Relaxed structures from a DFT study of the reaction Si-O + NH3 → Si-NH2 + H-O of one molecule with one Si-O bond in amorphous ZrSiO4

They can include metastable forms, forms that only their symmetry keeps from distorting, and reference structures, such as a clean host or a free molecule. Many lattices were held, and may come from another functional. Learned potentials proposed many of the starting structures, and made any amorphous part.

A cell of the film with the gas or its products, at a minimum along the reaction's path (3 H, 1 N, 72 O, 18 Si and 18 Zr atoms), relaxed in r2SCAN+rVV10:
112
Lattice="11.0825 0.2648 -0.0684 0.2659 10.9718 -0.0419 -0.0773 -0.031 11.6373" pbc="T T T"
Zr 0.305 10.775 0.009
O 0.911 7.946 0.277
O 1.346 5.078 0.721
O 4.558 3.518 0.794
O 9.788 3.95 0.766
Si 6.329 6.268 0.989
H 10.448 5.857 1.174
O 6.352 7.952 1.182
O 2.194 9.953 1.241
O 7.726 5.575 1.3
O 9.891 10.716 1.32
O 0.663 1.518 1.379
O 4.268 0.417 1.464
Zr 5.709 1.952 1.647
O 7.435 2.966 1.609
Zr 3.194 4.752 1.607
H 9.257 6.907 1.613
O 3.041 7.311 1.563
Si 1.797 8.362 1.556
Si 8.492 4.171 1.726
N 10.155 6.515 1.893
H 10.82 7.283 1.915
O 5.17 5.846 2.074
Si 3.384 10.64 2.18
O 2.3 3.19 2.455
O 7.046 0.268 2.575
Si 8.952 11.11 2.554
Si 1.392 1.918 2.813
O 0.882 8.467 2.87
O 3.707 9.308 3.11
O 9.006 4.564 3.227
O 2.33 0.629 3.305
O 9.259 1.476 3.299
Zr 4.364 7.34 3.271
O 5.104 2.61 3.387
O 3.014 5.684 3.565
O 0.549 5.009 3.673
Si 10.034 5.763 3.729
O 9.001 9.909 3.728
O 0.433 2.161 4.087
O 9.696 7.382 4.056
O 6.072 8.176 4.285
O 5.164 10.877 4.317
Zr 10.831 8.916 4.438
Zr 7.026 10.166 4.492
Si 10.189 1.685 4.602
Si 1.718 5.608 4.59
O 1.052 7.033 5.133
O 10.883 11.163 5.142
Zr 4.923 1.814 5.155
O 3.651 7.67 5.182
Zr 3.582 9.822 5.234
O 9.966 5.372 5.383
O 6.892 1.04 5.503
O 5.18 5.455 5.636
O 9.435 2.426 5.796
O 1.682 9.354 5.758
O 3.121 2.838 5.891
O 2.271 5.236 6.086
Zr 5.67 7.244 6.182
O 3.605 0.55 6.482
O 7.672 4.54 6.468
Si 8.868 5.577 6.489
O 8.154 7.082 6.453
O 10.17 8.94 6.55
O 7.452 9.47 6.473
O 4.852 9.165 6.641
O 5.624 2.957 6.688
Zr 7.703 2.597 6.782
Zr 2.076 7.332 6.875
Zr 4.11 4.431 6.98
Si 8.664 8.552 7.029
Si 2.727 1.786 7.124
Zr 0.397 10.533 7.178
O 1.243 1.195 7.324
O 3.784 6.598 7.635
O 9.591 5.531 7.943
O 6.087 7.437 8.165
O 1.637 9.063 8.182
O 9.734 0.466 8.301
O 3.322 2.611 8.389
Zr 5.769 9.519 8.407
O 1.026 6.367 8.461
O 8.529 2.713 8.611
O 8.575 8.644 8.647
O 6.429 0.228 8.942
O 4.851 4.631 8.921
Si 10.72 5.96 8.931
O 3.97 10.055 9.012
Si 9.27 1.546 9.437
Si 2.594 9.382 9.497
Zr 4.75 6.601 9.63
O 0.229 4.613 10.038
O 10.249 7.136 9.997
O 2.949 7.851 10.069
Si 9.359 8.517 10.081
Zr 4.041 3.268 10.349
O 5.671 8.505 10.313
O 10.584 1.813 10.432
O 10.254 9.788 10.386
O 1.756 10.39 10.399
Si 6.652 0.69 10.474
O 8.212 1.08 10.59
O 3.306 5.369 10.849
Zr 1.539 6.367 10.805
O 5.606 1.849 10.909
O 2.269 2.797 10.993
O 5.886 5.926 11.109
O 8.212 8.282 11.196
Si 6.713 8.828 11.511
O 6.736 10.453 11.545
Zr 0.399 3.196 11.609

A cell of the film with the gas or its products, at a minimum along the reaction's path (3 H, 1 N, 72 O, 18 Si and 18 Zr atoms), relaxed in r2SCAN+rVV10:
112
Lattice="11.0825 0.2648 -0.0684 0.2659 10.9718 -0.0419 -0.0773 -0.031 11.6373" pbc="T T T"
Zr 0.329 10.747 0.003
O 0.822 8.544 0.311
H 9.836 7.526 0.745
O 4.674 3.48 0.78
O 9.796 4.063 0.751
H 10.071 5.891 0.765
O 1.371 4.898 0.946
N 10.529 6.796 0.907
Si 6.366 6.293 0.959
O 6.403 7.971 1.15
O 2.339 10.194 1.195
O 9.873 10.723 1.275
O 0.685 1.621 1.421
O 7.75 5.636 1.403
O 4.403 0.49 1.517
O 2.741 7.391 1.504
Zr 3.275 4.635 1.608
Si 1.772 8.695 1.607
Zr 5.83 1.983 1.673
O 7.536 3.009 1.662
Si 8.548 4.244 1.767
H 10.735 6.848 1.907
O 5.136 5.909 1.99
Si 3.501 10.752 2.22
Si 8.972 11.051 2.542
O 7.069 0.243 2.568
O 2.464 3.129 2.632
Si 1.432 1.932 2.871
O 0.908 8.874 2.937
O 3.709 9.317 3.034
Zr 4.346 7.375 3.205
O 9.273 1.407 3.305
O 9.116 4.567 3.273
O 2.388 0.642 3.377
O 5.225 2.631 3.419
O 3.031 5.7 3.471
O 8.999 9.807 3.681
O 0.553 4.858 3.798
O 9.857 7.154 3.793
O 0.437 2.113 4.13
Si 10.093 5.566 4.083
O 6.052 8.143 4.215
O 5.135 10.87 4.273
Zr 10.816 8.851 4.405
Zr 6.993 10.142 4.443
Si 1.791 5.585 4.534
Si 10.181 1.636 4.612
O 1.103 7.021 4.982
O 3.663 7.656 5.113
Zr 4.916 1.806 5.159
Zr 3.54 9.82 5.203
O 10.844 11.119 5.164
O 6.864 0.991 5.5
O 9.991 5.344 5.688
O 5.197 5.425 5.711
O 9.4 2.423 5.76
O 1.665 9.325 5.762
O 3.119 2.814 5.937
O 2.366 5.231 6.002
Zr 5.649 7.247 6.17
O 7.415 9.405 6.381
O 3.604 0.515 6.477
O 8.138 7.034 6.474
O 10.126 8.895 6.459
O 7.659 4.493 6.576
O 4.828 9.159 6.582
O 5.615 2.919 6.718
Zr 7.693 2.533 6.802
Si 8.815 5.546 6.756
Zr 2.04 7.311 6.824
Zr 4.094 4.416 7.011
Si 8.633 8.533 6.973
Si 2.731 1.737 7.15
Zr 0.362 10.511 7.183
O 1.242 1.148 7.323
O 3.714 6.609 7.69
O 0.771 6.28 7.94
O 9.676 0.526 8.228
O 6.026 7.441 8.152
O 1.491 8.98 8.178
O 9.417 5.58 8.265
O 3.33 2.526 8.434
Zr 5.677 9.467 8.397
O 8.52 2.748 8.609
O 8.575 8.677 8.577
O 6.398 0.164 8.91
Si 10.771 6.093 8.938
O 4.715 4.645 8.997
O 3.855 9.89 8.96
Si 9.256 1.567 9.428
Si 2.448 9.314 9.485
Zr 4.56 6.588 9.745
O 10.49 7.425 9.896
Si 9.382 8.65 9.989
O 2.717 7.809 10.145
O 0.361 4.896 10.158
O 5.593 8.487 10.332
O 10.133 10.002 10.297
O 1.696 10.477 10.272
Si 6.635 0.665 10.428
O 10.562 1.866 10.413
Zr 4.044 3.222 10.371
O 8.165 1.135 10.557
O 5.581 1.808 10.867
O 2.278 2.802 11.052
O 3.257 5.449 11.078
O 5.936 5.939 11.076
O 8.232 8.277 11.077
Zr 1.34 6.52 11.356
Si 6.726 8.808 11.449
O 6.762 10.427 11.5
Zr 0.392 3.208 11.594

A cell of the film with the gas or its products, at a minimum along the reaction's path (3 H, 1 N, 72 O, 18 Si and 18 Zr atoms), relaxed in r2SCAN+rVV10:
112
Lattice="11.0825 0.2648 -0.0684 0.2659 10.9718 -0.0419 -0.0773 -0.031 11.6373" pbc="T T T"
Zr 0.451 3.323 -0.015
O 0.794 8.079 0.23
O 1.247 5.268 0.655
O 4.474 3.546 0.772
O 9.797 4.042 0.865
Si 6.32 6.386 0.888
O 6.296 8.061 1.092
O 2.171 10.015 1.143
O 0.574 1.46 1.202
O 7.745 5.741 1.199
O 9.8 10.764 1.224
O 4.283 0.449 1.31
Zr 3.133 4.869 1.434
O 2.941 7.38 1.499
Si 1.715 8.455 1.495
Zr 5.662 2.032 1.611
O 7.346 3.126 1.564
Si 8.421 4.322 1.668
O 5.133 5.935 1.946
Si 3.395 10.693 2.041
O 1.907 3.311 2.133
H 0.33 6.172 2.416
Si 8.842 11.118 2.445
O 6.936 0.287 2.468
Si 1.29 1.897 2.615
H 0.399 4.565 2.686
O 0.848 8.581 2.841
O 3.678 9.369 3
O 2.38 0.758 3.12
N 0.263 5.464 3.148
O 8.806 4.722 3.22
Zr 4.279 7.37 3.185
O 9.042 1.493 3.251
O 4.967 2.651 3.356
O 2.918 5.691 3.436
O 8.907 9.922 3.619
Si 9.767 5.849 3.85
O 9.487 7.433 3.777
O 0.298 1.916 3.857
O 6.008 8.255 4.18
O 5.089 10.951 4.218
Zr 10.736 8.924 4.337
Zr 6.931 10.19 4.375
Si 10.052 1.625 4.496
Si 1.624 5.499 4.523
O 1.107 3.983 4.763
Zr 4.86 1.859 5.136
O 0.901 6.951 5.073
O 3.598 7.763 5.084
Zr 3.507 9.881 5.109
O 10.732 11.118 5.079
O 6.801 1.075 5.446
H 1.643 3.496 5.411
O 9.9 5.481 5.418
O 5.252 5.595 5.554
O 9.398 2.449 5.696
O 1.601 9.37 5.656
O 2.502 5.5 6.003
Zr 5.642 7.409 6.128
O 3.058 2.941 6.157
O 7.388 9.489 6.349
O 3.536 0.602 6.357
O 7.632 4.537 6.409
O 8.059 7.105 6.398
O 10.098 8.918 6.434
Si 8.766 5.614 6.525
O 4.811 9.298 6.53
O 5.599 3.03 6.625
Zr 7.668 2.592 6.714
Zr 2.042 7.383 6.745
Zr 4.175 4.612 6.884
Si 8.593 8.587 6.937
Zr 0.323 10.555 7.109
Si 2.748 1.729 7.263
O 1.236 1.164 7.353
O 3.819 6.796 7.588
O 9.487 5.58 7.961
O 6.069 7.589 8.121
O 1.521 9.102 8.11
O 9.666 0.562 8.197
O 0.985 6.372 8.329
Zr 5.68 9.633 8.339
O 8.495 2.809 8.526
O 8.532 8.71 8.54
O 3.433 2.255 8.613
O 6.374 0.333 8.871
O 4.687 4.715 8.875
Si 10.692 6.01 8.866
O 3.857 10.124 8.874
Si 9.254 1.652 9.353
Si 2.495 9.456 9.399
Zr 4.66 6.729 9.595
O 10.253 7.242 9.888
O 0.171 4.69 10.006
O 2.86 7.95 10.013
Si 9.296 8.576 9.977
O 10.557 1.924 10.34
Zr 4.027 3.292 10.296
O 5.549 8.637 10.261
O 10.155 9.872 10.261
O 1.679 10.477 10.3
Si 6.642 0.782 10.405
O 8.197 1.182 10.505
Zr 1.436 6.493 10.759
O 5.621 1.942 10.891
O 3.267 5.528 10.885
O 2.226 2.996 10.966
O 5.884 6.029 11.003
O 8.125 8.315 11.05
Si 6.66 8.912 11.414
O 6.749 10.528 11.447
Zr 11.225 11.053 11.467

A cell of the film after the reaction (3 H, 1 N, 72 O, 18 Si and 18 Zr atoms), relaxed in r2SCAN+rVV10:
112
Lattice="11.0825 0.2648 -0.0684 0.2659 10.9718 -0.0419 -0.0773 -0.031 11.6373" pbc="T T T"
O 0.814 7.994 0.259
O 4.474 3.559 0.742
O 1.31 5.162 0.667
O 9.798 4.044 0.784
Si 6.32 6.414 0.935
O 6.308 8.092 1.12
O 0.623 1.502 1.221
O 7.752 5.754 1.19
O 2.16 9.954 1.173
O 9.838 10.707 1.238
O 4.221 0.464 1.362
Zr 5.673 2.008 1.548
O 7.357 3.109 1.464
Zr 3.155 4.827 1.54
O 2.951 7.302 1.541
Si 1.726 8.383 1.523
Si 8.423 4.311 1.595
O 5.162 5.936 2.019
Si 3.367 10.648 2.084
O 2.098 3.26 2.339
O 6.954 0.246 2.45
Si 8.856 11.071 2.44
H 0.437 6.049 2.484
Si 1.333 1.886 2.643
H 0.413 4.458 2.746
O 0.882 8.506 2.878
O 3.68 9.329 3.033
O 2.293 0.657 3.192
O 9.079 1.471 3.188
O 8.822 4.675 3.152
N 0.293 5.353 3.22
O 5.074 2.649 3.294
Zr 4.262 7.33 3.269
O 2.895 5.639 3.548
O 8.92 9.906 3.644
O 9.521 7.41 3.69
O 0.264 2.082 3.844
Si 9.744 5.824 3.802
O 5.992 8.236 4.225
O 5.094 10.944 4.219
Zr 10.75 8.884 4.348
Zr 6.94 10.179 4.387
Si 10.042 1.626 4.459
H 0.509 3.408 4.706
Si 1.604 5.428 4.671
O 10.798 11.141 5.004
Zr 4.909 1.874 5.083
O 0.875 6.91 5.15
O 3.586 7.77 5.144
Zr 3.516 9.907 5.141
O 1.002 4.038 5.243
O 6.856 1.054 5.417
O 9.79 5.472 5.364
O 5.26 5.585 5.595
O 9.389 2.452 5.653
O 1.596 9.362 5.651
O 3.208 2.96 5.848
O 2.537 5.519 6.098
Zr 5.624 7.395 6.175
O 3.53 0.648 6.361
O 8.059 7.129 6.422
O 10.084 8.961 6.425
O 7.372 9.504 6.376
O 7.619 4.535 6.504
Si 8.741 5.628 6.536
O 5.644 2.98 6.636
O 4.794 9.316 6.571
Zr 7.68 2.576 6.729
Zr 2.07 7.408 6.78
Zr 4.188 4.541 6.921
Si 2.695 1.904 7.033
Si 8.591 8.616 6.956
Zr 0.373 10.605 7.058
O 1.201 1.287 7.17
O 3.843 6.833 7.627
O 9.55 5.607 7.922
O 6.103 7.606 8.149
O 1.588 9.192 8.105
O 9.704 0.539 8.184
O 3.282 2.677 8.336
O 1.004 6.458 8.415
Zr 5.699 9.65 8.352
O 8.534 2.786 8.533
O 8.548 8.747 8.56
O 6.399 0.365 8.823
O 4.819 4.748 8.878
Si 10.697 6.058 8.879
O 3.904 10.18 8.946
Si 9.264 1.607 9.348
Si 2.538 9.485 9.428
Zr 4.7 6.743 9.594
O 10.198 7.226 9.93
O 0.189 4.703 9.986
O 2.874 7.965 10.033
Si 9.305 8.601 10.001
O 10.561 1.882 10.342
Zr 3.993 3.37 10.265
O 5.565 8.642 10.277
O 10.219 9.865 10.273
O 1.721 10.49 10.349
Si 6.622 0.812 10.364
O 8.192 1.154 10.494
O 5.58 1.973 10.805
O 3.271 5.471 10.808
Zr 1.487 6.455 10.761
O 2.217 2.901 10.915
O 5.848 6.052 11.064
O 8.133 8.408 11.086
Si 6.649 8.955 11.44
O 6.678 10.584 11.435
Zr 0.357 3.276 11.52
Zr 11.263 11.039 11.497
